DFT results

Calculations on Co4Ge6Ti in I-42m with r²SCAN yield an absorption of a small sphere in water (400 to 700 nm) of 10 μm²/μm³ and an absorption of a small sphere in water (700 to 1350 nm) of 4.9 μm²/μm³.

With r2SCAN+rVV10 shifted to the HSE06 gap, we obtain for AmCl4Cs2 in I4/mmm a calculated onset above band gap of 0.00 eV, an onset of direct absorption at 10 per μm of 2.98 eV, a direct absorption at 589 nm of 3.6 per μm and an efficiency of an ideal solar cell 0.5 μm thick by direct absorption of 21.0 %.

With r²SCAN, we obtain for GePd3 in Immm a unscreened plasma energy of free electrons of 6.12 eV, a least unscreened plasma energy over polarisations of 5.74 eV, a lowest plasmon of 11.90 eV, a plasmonic quality −ε1/ε2 at 633 nm of 0.64, a sunlight absorbed by an opaque piece of 36 % and a daylight through a 10 nm film of 35 %.

With r²SCAN, we obtain for Zr(C2O4)(OH)2 in C2/c an electron mass (at 9° from [10−1]) of 1.9 m_e, an electron mass (at 29° from [101]) of 3.7 m_e and an electron mass (along b) of 4.5 m_e.

With r²SCAN, we obtain for KNaO2Tl2 in Cm a volume of 22.0 Å³ per atom.

With GW (G0W0 from r2SCAN), we obtain for CuGaSe4Sn in I-4 a quasiparticle weight at valence top of 0.71 and a quasiparticle weight at conduction bottom of 0.77.

Calculations on Ag3F3O3Se in R3 with r²SCAN yield a bulk modulus of 66 GPa.

Calculations on SnTaY in P4/nmm with r²SCAN yield a mean Bader charge (Y) of 1.53 e, a mean Bader charge (Ta) of 0.24 e and a mean Bader charge (Sn) of -1.77 e.